Computed values

When triclinic AlGaP2Se2Te6 (space group P1, No. 1) is calculated with r2SCANh, the AlPTe3Se–GaPTe3Se mixing energy (P1 endmembers as reference) is -0.026 meV atom⁻¹.